DFT results

Cs2Ni5Al2O6(AsO4)2 (space group P-1) by r2SCAN+U+rVV10 => crystallographic density Dx 5.05 g/cm³
Pd1 Sn3 Y3 (space group C2/m, no. 12) by r2SCAN meta-GGA => crystallographic density Dx 6.84 g/cm³, formation energy with respect to competing phases 11 meV per atom, atomization energy per atom 4.65 eV/atom, DOS at the Fermi level 0.45 per eV per atom
Ca1 F6 Sn1 (space group P-31c, no. 163) by rev-vdW-DF2 => crystallographic density Dx 3.67 g/cm³, formation energy with respect to competing phases -85 meV per atom
Ba2 Bi1 Ho1 O6 (space group R-3, no. 148) by r2SCAN meta-GGA => crystallographic density Dx 7.85 g/cm³, formation energy with respect to competing phases -96 meV per atom
As1 Cs3 Ge1 Li2 P2 (space group P-1, no. 2) by rev-vdW-DF2 => crystallographic density Dx 4.12 g/cm³, formation energy with respect to competing phases 2 meV per atom
TlPdO2 (space group Imma) by DFT (PBEsol) => crystallographic density Dx 10.04 g/cm³, formation energy with respect to competing phases 32 meV per atom, DOS at the Fermi level 0.28 per eV per atom
Nd2ScSi2 (space group P4/mbm) by r2SCAN meta-GGA => crystallographic density Dx 5.35 g/cm³, formation energy with respect to competing phases -10 meV per atom, DOS at the Fermi level 0.59 per eV per atom
WMo2C3 (space group P-6m2) by r2SCAN meta-GGA => crystallographic density Dx 10.99 g/cm³, formation energy with respect to competing phases 2 meV per atom, atomization energy per atom 7.18 eV/atom, DOS at the Fermi level 0.18 per eV per atom
Ir1 Os1 V1 Zn1 (space group F-43m, no. 216) by r2SCAN meta-GGA => crystallographic density Dx 15.35 g/cm³, formation energy with respect to competing phases 16 meV per atom, atomization energy per atom 5.69 eV/atom, DOS at the Fermi level 0.16 per eV per atom
IrAu7Zn8Sn8 (space group P-42m) by r2SCAN meta-GGA => crystallographic density Dx 10.16 g/cm³, formation energy with respect to competing phases 8 meV per atom, atomization energy per atom 3.04 eV/atom, DOS at the Fermi level 0.32 per eV per atom
Ca3Zn3Te2O12 (space group Ia-3d) by r2SCAN+rVV10 => crystallographic density Dx 5.16 g/cm³, formation energy with respect to competing phases -57 meV per atom, atomization energy per atom 4.71 eV/atom
Ag16 Al7 Ga8 Pr1 Se32 (space group P1, no. 1) by HSEsol => crystallographic density Dx 5.47 g/cm³, formation energy with respect to competing phases 29 meV per atom
Be7 Cu16 Si8 Sr1 Te32 (space group P-42m, no. 111) by HSEsol => crystallographic density Dx 5.65 g/cm³, formation energy with respect to competing phases 38 meV per atom
SrCuInS3 (space group Cmcm) by r2SCAN+rVV10 => crystallographic density Dx 4.89 g/cm³, formation energy with respect to competing phases 59 meV per atom, atomization energy per atom 4.18 eV/atom
Ca1 La1 Ni1 O6 Ta1 (space group Pc, no. 7) by r2SCAN+U => crystallographic density Dx 6.97 g/cm³, formation energy with respect to competing phases -8 meV per atom
Tm2Hf2O7 (space group P1) by HSE06 hybrid DFT => crystallographic density Dx 9.82 g/cm³, formation energy with respect to competing phases 34 meV per atom
NaNbN2 (space group I-42d) by r2SCAN meta-GGA => crystallographic density Dx 3.83 g/cm³, formation energy with respect to competing phases 27 meV per atom, atomization energy per atom 5.24 eV/atom
LaGeSe3 (space group P21/c) by r2SCAN+rVV10 => crystallographic density Dx 5.95 g/cm³, formation energy with respect to competing phases 65 meV per atom, atomization energy per atom 4.55 eV/atom
schmitterite (UTeO5) by r2SCAN+D4 => crystallographic density Dx 7.02 g/cm³, formation energy with respect to competing phases -29 meV per atom [measured: density = 6.878 g/cm³ (schmitterite)]
Bi3 Ga5 O12 (space group Ia-3d, no. 230) by r2SCAN+rVV10 => crystallographic density Dx 7.95 g/cm³, formation energy with respect to competing phases 15 meV per atom, atomization energy per atom 4.70 eV/atom
MgPdIn (space group F-43m) by r2SCAN meta-GGA => crystallographic density Dx 6.45 g/cm³, formation energy with respect to competing phases 55 meV per atom, atomization energy per atom 3.23 eV/atom, DOS at the Fermi level 0.44 per eV per atom
Ba10 Bi4 O3 (space group I4/mmm, no. 139) by r2SCAN+rVV10 => crystallographic density Dx 6.52 g/cm³, formation energy with respect to competing phases 20 meV per atom, atomization energy per atom 4.15 eV/atom, DOS at the Fermi level 0.44 per eV per atom
TiVO4(OH) (space group P21/c) by r2SCAN+U+rVV10 => crystallographic density Dx 3.44 g/cm³, formation energy with respect to competing phases 38 meV per atom
CeBiOS2 (space group P4/nmm) by r2SCAN+rVV10 => crystallographic density Dx 6.57 g/cm³, formation energy with respect to competing phases 6 meV per atom, atomization energy per atom 5.13 eV/atom, DOS at the Fermi level 0.73 per eV per atom
Ir2 Mg2 Zn1 (space group Immm, no. 71) by r2SCAN meta-GGA => crystallographic density Dx 9.80 g/cm³, formation energy with respect to competing phases 75 meV per atom, atomization energy per atom 4.14 eV/atom, DOS at the Fermi level 0.44 per eV per atom
Na1 O3 W1 (space group Pnma, no. 62) by r2SCAN meta-GGA => crystallographic density Dx 7.38 g/cm³, formation energy with respect to competing phases 0 meV per atom, atomization energy per atom 5.81 eV/atom, DOS at the Fermi level 0.21 per eV per atom
Ge3 Ti3 V2 (space group P6_3/mcm, no. 193) by r2SCAN meta-GGA => crystallographic density Dx 6.35 g/cm³, atomization energy per atom 5.06 eV/atom, DOS at the Fermi level 0.426 per eV per atom
Ag16 In16 S15 Se16 Te1 (space group P2, no. 3) by HSEsol => crystallographic density Dx 5.49 g/cm³, formation energy with respect to competing phases 5 meV per atom
beta-MgCl2 by r2SCAN+rVV10 => crystallographic density Dx 2.40 g/cm³, atomization energy per atom 3.69 eV/atom [measured: MgCl2 (R-3m): cohesive energy = 247 kcal/mol (total bonding energy per mole of formula units); MgCl2 (rhombohedral, R-3m): density = 2.32 g/cm³]
Mo6 S5 Se3 Th1 (space group R3, no. 146) by r2SCAN+rVV10 => crystallographic density Dx 7.00 g/cm³, formation energy with respect to competing phases 12 meV per atom, atomization energy per atom 5.41 eV/atom
Bi2 S1 Se2 (space group R-3m, no. 166) by r2SCAN+D4 => crystallographic density Dx 7.13 g/cm³, formation energy with respect to competing phases -2 meV per atom
hexagonal BaAl2O4 (space group P6_3, no. 173) by r2SCAN meta-GGA => crystallographic density Dx 4.07 g/cm³, formation energy with respect to competing phases -24 meV per atom, atomization energy per atom 6.26 eV/atom